rock-salt cadmium monosulfide by PET-OMAD-S (machine-learned potential) => G$_{H}$ 35.86 GPa, Hill-averaged Young's modulus 93.14 GPa, elastic constant C$_{11}$ 133.9 GPa, elastic constant C$_{12}$ 48.62 GPa, elastic constant C$_{44}$ 31.93 GPa, ν$_{H}$ 0.299; vs experiment: CdS (P63mc): Young's modulus = 42 GPa; CdS (hexagonal, P63mc): shear modulus = 15 GPa (293 K, polycrystal average from single-crystal data), Poisson's ratio = 0.38 (polycrystal, 293 K)
PbSn$_{4}$Se$_{5}$ (I4/mmm) by PBE => G$_{H}$ 29.51 GPa, Hill-averaged Young's modulus 73.58 GPa, elastic constant C$_{11}$ 85.94 GPa, elastic constant C$_{12}$ 47.74 GPa, elastic constant C$_{13}$ 11.49 GPa, elastic constant C$_{33}$ 122.3 GPa
RbI (rubidium iodide) (P6$_{3}$/mmc), optimized at 1 GPa from an initial P63/mmc cell by MACE-MPA-0+D3(BJ) (machine-learned potential) => G$_{H}$ 5.92 GPa, Hill-averaged Young's modulus 15.69 GPa, elastic constant C$_{11}$ 18.67 GPa, elastic constant C$_{12}$ 12.95 GPa, elastic constant C$_{13}$ 12.20 GPa, elastic constant C$_{33}$ 23.54 GPa; vs experiment: RbI (NaCl structure, Fm-3m) at ambient pressure: shear modulus = 5.03 GPa (polycrystal, 298 K, Voigt-Reuss-Hill average of single-crystal constants, from single-crystal elastic constants), Young's modulus = 13.04 GPa (polycrystal, 298 K, Voigt-Reuss-Hill average of single-crystal constants, from single-crystal elastic constants)
cristobalite-type germanium(IV) oxide (P4$_{1}$2$_{1}$2) by PET-OMat-S+D3(BJ) (machine-learned potential) => G$_{H}$ 22.48 GPa, Hill-averaged Young's modulus 50.74 GPa, elastic constant C$_{11}$ 48.16 GPa, elastic constant C$_{12}$ 7.62 GPa, elastic constant C$_{13}$ 13.62 GPa, elastic constant C$_{33}$ 38.93 GPa; vs experiment: GeO2 (amorphous, vitreous): Young's modulus = 43.3 GPa (298 K); GeO2 (tetragonal, P42/mnm): shear modulus = 150 GPa (isotropic average)
BaNi2AsP (I4mm) by MACE-MPA-0 (machine-learned potential) => G$_{H}$ 31.67 GPa, Hill-averaged Young's modulus 82.79 GPa, elastic constant C$_{11}$ 140.5 GPa, elastic constant C$_{12}$ 24.88 GPa, elastic constant C$_{13}$ 56.79 GPa, elastic constant C$_{33}$ 89.48 GPa
Cu$_{2}$CdTiTe$_{4}$ (I-42m) by PET-OMat-S (machine-learned potential) => G$_{H}$ 12.15 GPa, Hill-averaged Young's modulus 33.56 GPa, elastic constant C$_{11}$ 56.85 GPa, elastic constant C$_{12}$ 41.13 GPa, elastic constant C$_{13}$ 41.98 GPa, elastic constant C$_{33}$ 61.11 GPa
Fe$_{4}$Ni (R-3m) by MACE-MPA-0 (machine-learned potential) => G$_{H}$ 76.65 GPa, Hill-averaged Young's modulus 199.9 GPa, elastic constant C$_{11}$ 308.2 GPa, elastic constant C$_{12}$ 120.2 GPa, elastic constant C$_{13}$ 87.97 GPa, elastic constant C$_{33}$ 321.5 GPa
Ca$_{2}$AsCl (P3m1) by PET-MAD-S 1.6 (machine-learned potential) => G$_{H}$ 9.66 GPa, Hill-averaged Young's modulus 26.59 GPa, elastic constant C$_{11}$ 62.43 GPa, elastic constant C$_{12}$ 22.19 GPa, elastic constant C$_{13}$ 22.58 GPa, elastic constant C$_{33}$ 64.68 GPa